Simulation summary

1. amorphous InGaZnO$_{4}$, H atom (neighbours In at 1.87 Å (which has 5 O), In at 2.09 Å (4 O); nearest O at 2.65 and 2.73 Å) at an O vacancy holding one H (charge 0; as H on metal; the missing O was bonded to 1 In, 1 Ga and 1 Zn; nearest metals In at 1.9 Å, Zn at 2.0 Å, Ga at 2.3 Å, In at 2.8 Å and In at 3.5 Å): HSE06 on r2SCAN geometries (remark: a learned potential made the glass; it may ionize in a larger cell; this form is never the stable one in HSE06) net s spin on the atom (in its PAW sphere) 0.028 electrons
2. elementary step CH$_{3}$Br* → CH$_{3}$* + Br* on the N-terminated (10-11) surface of ε-phase TaN: rev-vdW-DF2 (remark: this method missed its lab check) activation barrier from the adsorbed reactant 0.25 eV, energy of the transition state relative to the gas-phase reactant -1.02 eV
3. dissociative electron capture by ZrS yielding Zr⁻ + S in the gas phase: B2GP-PLYP-D3(BJ)//ωB97X-D3(BJ) (remark: not checked against measurements; a ground state's spin is unsure; an atom's spin-orbit lowering may be too small) thermochemical threshold energy at 0 K 5.46 eV
4. the gas-phase reaction PH2(NH2) → PH2 + NH2: a collision-limit estimate on ωB97M-V//PBE0-D3(BJ) (remark: not checked against measurements) log10 of an upper bound on the high-pressure rate constant in s⁻¹ (200 °C) -18.0, log10 of an upper bound on the high-pressure rate constant in s⁻¹ (300 °C) -11.8, log10 of an upper bound on the high-pressure rate constant in s⁻¹ (400 °C) -7.4
5. IrAl (space group Pm-3m), free-standing 1.06 nm thick (110) film, 5 atomic layers, with 7.9 O atoms/nm² adsorbed in an ordered layer on the top face: PBEsol + non-self-consistent spin-orbit coupling on rescaled r2SCAN geometries density of states at the Fermi level (per atom of the conductor) 0.288 states/(eV atom)
6. a shorted capacitor of wurtzite AlN (0001) between Mo(110) electrodes, 12 cation planes thick, bcc Mo strained to fit the film, abrupt single-domain model: TASK on r2SCAN+rVV10 geometries (remark: not checked against measurements) out-of-plane electric field in the film (negative if it opposes the polarization) 2.5 MV/cm
7. clean W(110) surface, reaction C6H18NSi2* + H2O → SiMe3(NHSiMe3) + OH* at a full inhibitor layer of hexamethyldisilazane (bound by SiMe3(NHSiMe3) → Si2C6H18N* + ½ H2; 2.0 per nm²), 1.48 nm² supercell, gas pressure 10 Pa: transition-state theory on r2SCAN+rVV10 (remark: this method missed its lab check on layers' densities and losses; a higher saddle may lie on the way; some of the layer's molecules broke further as it was packed) log10 of the reverse rate constant in s⁻¹ (250 °C) 2.1, log10 of the reaction probability per collision (250 °C) -4.9
8. bulk polar orthorhombic (Pca21) HfO2: one-shot HSE06 on r2SCAN+rVV10 orbitals and geometries (remark: not checked against measurements) energy relative to the bulk monoclinic (P21/c) phase 71.9 meV per cation
9. AuAl (space group P21/m): r2SCAN+SOC (remark: not checked against measurements) Fermi surface area summed over both spins 22.0 Å⁻², mean Fermi velocity 11.3 ×10⁵ m/s, density of states at the Fermi level 0.218 states/(eV atom)
10. dissociation of MoO(NH$_{2}$) into Mo(NH$_{2}$) and O in the gas phase: B2GP-PLYP-D3(BJ)//ωB97X-D3(BJ) (remark: not checked against measurements; a structure keeps a stray imaginary mode) bond dissociation energy at 0 K 6.76 eV
11. non-crystalline SiO$_{2}$ with 4.1 surface OH groups per square nanometer, reaction OH* + imidazole → N2C3H3* + H2O, 1.45 nm² supercell, gas pressure 10 Pa: transition-state theory on HSE06-D3(BJ)//r2SCAN+rVV10 (remark: r2SCAN+rVV10 missed its lab check on sticking probabilities; one patch of a glass that a learned potential made; the adsorbed and transition states count from slightly different forms of the surface; the reference surface relaxed to a lower form; the slab has a lower form) log10 of the net rate per site in s⁻¹, ignoring competing reactions (150 °C) -13.7, log10 of the net rate per site in s⁻¹, ignoring competing reactions (250 °C) -9.3, log10 of the net rate per site in s⁻¹, ignoring competing reactions (350 °C) -7.9, log10 of the net rate per site in s⁻¹, ignoring competing reactions (450 °C) -6.9
12. the reaction Ru(C2H5)Cp(CO)2* + O* → Ru(C2H4)Cp(CO)2* + OH* on Ru(0001) precovered with 5.0 O per nm², 1.59 nm² cell: rev-vdW-DF2 C-H distance in the transition state (breaking bond) 1.45 Å, H-O distance in the transition state (forming bond) 1.21 Å, magnitude of the transition state's imaginary frequency (rigid slab) 1317 cm-1, net Bader charge on the adsorbate in the transition state -1.33 e, zero-point correction to the forward barrier -0.18 eV
13. non-crystalline Al$_{2}$O$_{3}$ with 7.2 surface OH groups per square nanometer, HfCl4 adsorbed on a full inhibitor layer of acetic acid (bound by AcOH + OH* → C2H3O2* + H2O; 5.4 per nm²), less one molecule per cell,, 1.11 nm² supercell, gas pressure 10 Pa: transition-state theory on ωB97M-V//r2SCAN+rVV10 (remark: not checked against measurements; one patch of a glass that a learned potential made; the reference layer relaxed to a lower form; the slab has a lower form; with estimated vibrations) log10 of the equilibrium fractional coverage by the intact molecule, ignoring reactions (250 °C) 0.0
14. a-InGaZnO (In:Ga:Zn = 2:2:1), O atom (bonded to 1 In, 1 Ga and 1 Zn at 1.81 to 2.10 Å), quenched sample no. 2, free of defects: LAK on r2SCAN geometries (remark: such values missed their lab check; a learned potential made the glass; the sign means little, as η is near 1) quadrupole coupling C_Q of ¹⁷O -4.90 MHz
15. Au on W's site in free-standing monolayer 2H-WS2: rev-vdW-DF2 (remark: a lower bound, as the guest's own compounds aren't counted; not checked against measurements) formation energy when neutral (W-rich, with Au from fcc Au) 6.68 eV, formation energy when neutral (S-rich, with Au from fcc Au) 4.19 eV
16. one oxygen atom incorporated at the ruthenium lattice site 4.2 Å below the ruthenium/silicon-terminated (110) surface of RuSi with the CsCl-type structure, O shifts off the site during geometry optimization: BEEF-vdW on rescaled rev-vdW-DF2 geometries (remark: the same calculation in rev-vdW-DF2 missed its lab check on pure metals) substitution energy (O taken from gaseous H2O minus H2, Ru returned to solid Ru) 3.89 eV
17. gaseous SnCl2(OEt), name: dichloro(ethoxo)tin: B2GP-PLYP-D3(BJ)//ωB97X-D3(BJ) (remark: not checked against measurements; the ion is at best metastable) adiabatic ionization energy 8.17 eV
18. cyclo[C(CH$_{2}$CH$_{3}$)(SiI)CHCHCHCH]* → cyclo[C(CH$_{2}$CH$_{3}$)(Si)CHCHCHCH]* + I* on Si-terminated IrSi(011) (b < a < c): harmonic transition-state theory on RPBE//rev-vdW-DF2 (remark: the saddle has no imaginary mode on a rigid slab) log10 of the forward rate constant in s⁻¹ (200 °C) 13.0, log10 of the forward rate constant in s⁻¹ (300 °C) 13.1, log10 of the forward rate constant in s⁻¹ (400 °C) 13.1, log10 of the backward rate constant in s⁻¹ (300 °C, per site at unit coverages) 9.8
19. (10-10) surface of AlN with one NH$_{2}$ group bound to each outermost aluminum atom and one hydrogen atom to each outermost nitrogen atom, surface Al atom (bonded to 4 N; 1.7 Å below the surface's top heavy atom; one of 6 alike): r2SCAN on r2SCAN+rVV10 geometries Bader charge of Al (ground state) 2.41 e, Bader charge of Al (with the core hole, counting its charge) 2.73 e
20. Mo (space group Im-3m, No. 229), O interstitial at the 1/2⟨111⟩ edge dislocation, dislocation with b = 1/2⟨111⟩ lying along ⟨112⟩ in the (110) slip plane, defect–image distance 7.7 Å along the line: PBEsol distance from O to its nearest atom (at the core) 2.05 Å, Löwdin charge of O (at the core) -0.60 e, distance of its best site from the core's centre 1.8 Å, excess Voronoi volume of its best site in the clean core 6.5 %
21. Sc3GaC (space group Pm-3m), r2SCAN structure: r2SCAN + Boltzmann transport with a constant relaxation time (remark: this method missed its lab check on Hall coefficients for a constant mean free path; its Fermi surface is small, so slight doping could change this greatly) ordinary weak-field Hall coefficient at 295 K (negative if electron-like) -221 ×10⁻¹⁰ m³/C
22. β-Si$_{3}$N$_{4}$ (space group P6$_{3}$/m, No. 176), antimony on the nitrogen site, charge -1, spin 1/2, on the N site with 3 Si at a mean 1.74 Å, about Cs symmetry, nucleus: N with 3 Si at 1.76 to 1.77 Å, 2.36 Å from the atom with the most spin: r2SCAN on HSE06 geometries (remark: this charge is never the stable one) quadrupole coupling eQVzz/h of ¹⁴N -1.46 MHz, net spin on the atom (in its Voronoi cell) 0.041 electrons
23. bare Si(100), with buckled dimers (p(2×2)), reaction BCl3 → BCl2* + Cl* (dissociative adsorption), simulation box cross-sectional area: 1.18 nm2: r2SCAN+rVV10 zero-point correction to the reaction energy (from the separated reactants to the product) 0.03 eV
24. (10-10) surface of fluorinated wurtzite-type ZnO, 11.9 F atoms/nm², reaction Zn* + 2 F* + 2 CF3COOH(g) → Zn vacancy + Zn(CF3COO)2(g) + 2 HF(g) at a top Zn atom (originally bonded to 4 F and 1 O), periodic surface cell, 1.34 nm² in area: ωB97M-V//r2SCAN+rVV10 (remark: r2SCAN+rVV10 missed its lab check on which materials etch; the surface is metastable, as it has a lower form) overall reaction energy per atom removed 2.20 eV
25. anatase TiO$_{2}$:Lu,H (1 Lu replacing Ti, 1 interstitial H, 8-formula-unit cell), lowest in energy of the arrangements tried, cell shape and volume relaxed: r2SCAN+rVV10 (remark: this method missed its lab check; these methods wrongly put other TiO2 phases below rutile) energy relative to the rutile phase 18.8 meV per formula unit
26. Au (space group Fm-3m), Pd on Au's site: RPBE (remark: the same calculation in PBEsol missed its lab check) isotropic principal value of the elastic dipole (positive if it expands the crystal) -2.3 eV
27. MgF2(110), reaction Mg(py)* + 2 F* → Mg vacancy + MgF2(py)(g) (py = pyridine) at a top Mg atom (originally bonded to 5 F), 1.58 nm² cell: rev-vdW-DF2//r2SCAN+rVV10 (remark: not checked against measurements) desorption energy of the etch product 5.42 eV
28. baddeleyite (ZrO$_{2}$), interstitial ruthenium atom, ground-state configuration along the migration path: PBEsol (remark: a rival form or path lies close; the supercell may bias an open shell's anisotropy; not checked against measurements) lowest principal value of the elastic dipole (positive if it expands the crystal) (charge +1, Fermi level at the valence band top) 2.8 eV, middle principal value of the elastic dipole (positive if it expands the crystal) (charge +1, Fermi level at the valence band top) 8.9 eV, highest principal value of the elastic dipole (positive if it expands the crystal) (charge +1, Fermi level at the valence band top) 15.0 eV
29. gas-phase dissociative electron attachment e⁻ + CHCl=CHCl → CHClCH + Cl⁻, parent molecule: (Z)-1,2-dichloroethylene: CCSD(T)//ωB97X-D3(BJ) (remark: not checked against measurements) thermochemical threshold energy at 0 K 0.46 eV
30. (Mg, Sn)-codoped w-AlN with Mg on 4.17% and Sn on 4.17% of cation sites, cell and ions relaxed to zero stress, one Al$_{44}$Mg$_{2}$Sn$_{2}$N$_{48}$ SQS cell, single ferroelectric domain: HSE06 (remark: the same calculation in r2SCAN+rVV10 missed its lab check) piezoelectric constant d33 5.7 pm/V, piezoelectric constant d31 -2.3 pm/V, piezoelectric constant d15 -2.9 pm/V, piezoelectric constant d33,f of a clamped film (along c) 4.29 pm/V
31. a-InGaZnO (In:Ga:Zn = 1:1:2), Zn atom (bonded to 5 O; 3.59 Å from the defect) at an O vacancy (charge +2; the missing O was bonded to 2 Ga and 1 Zn; nearest metals Ga at 2.1 Å, Zn at 2.4 Å, Zn at 3.1 Å, Ga at 3.2 Å and Zn at 3.5 Å): LAK on r2SCAN geometries (remark: such values missed their lab check; a learned potential made the glass; the sign means little, as η is near 1) quadrupole coupling C_Q of ⁶⁷Zn 19.0 MHz
32. 4H-SiC (space group P6$_{3}$mc, No. 186), phosphorus–oxygen defect pair (P$_{\mathrm{Si}}$–O$_{\mathrm{i}}$), 4H polytype, charge -1, on the Si site with 4 C at 1.88 to 1.89 Å, atom: C with 3 Si at 1.86 to 1.98 Å, 1 P at 1.88 Å and 1 O at 2.28 Å, 1.9 Å from the defect: PBEsol ΔSCF on r2SCAN geometries (remark: such values missed their lab check) core-level C 1s binding-energy shift (relative to the same site in the perfect crystal) -0.21 eV, core-level C 1s binding-energy shift (relative to the mean over C's sites in the perfect crystal) -0.24 eV